First-principles data

formula & space group & case & theory & result \\
\hline
Pt₃RhSi₄Sr₂ & P4̄m2 & - & r2SCAN+SOC & electronic density of states near the Fermi level (within about 0.4 eV) 0.455 states/eV per atom \\
C₇GeSi₆Sn₂ & Cm & substitutional nitrogen on the carbon site (N_C) (site 2 of 7), on 1 of 14 sublattice sites & r2SCAN & electronic density of states near the Fermi level (within about 0.4 eV) 0.114 states/eV per atom \\
Mg₂PbZr & P4/mmm & - & PBEsol & electronic density of states near the Fermi level (within about 0.4 eV) 0.495 states/eV per atom \\
TiTaRu6 & P4/mmm & neutral C interstitial, 32-atom cell & PBEsol & electronic density of states near the Fermi level (within about 0.4 eV) 1.003 states/eV per atom \\
Co2Pt3Cu3 & R3m & Ga substituting for Co (next to 6 Co and 6 Cu), 25% Ga & GAM & electronic density of states near the Fermi level (within about 0.4 eV) 0.836 states/eV per atom; spin polarization near E_F -38.77 %; total spin moment m_s of the cell 6.924 Bohr magnetons; largest atomic spin magnetic moment 1.994 Bohr magnetons \\
CrNi₃ & P6₃/mmc & - & vdW-DF-cx & electronic density of states near the Fermi level (within about 0.4 eV) 1.304 states/eV per atom; largest atomic spin magnetic moment 1.906 Bohr magnetons \\
LaN₂Zr & R3̄m & substitutional carbon on the nitrogen site (C_N), on 1 of 14 sublattice sites & r2SCAN & electronic density of states near the Fermi level (within about 0.4 eV) 0.262 states/eV per atom \\
S₇SeTaW₃ & Pm & neutral copper interstitial (Cuᵢ), 24-atom host supercell & rVV10 & electronic density of states near the Fermi level (within about 0.4 eV) 0.147 states/eV per atom \\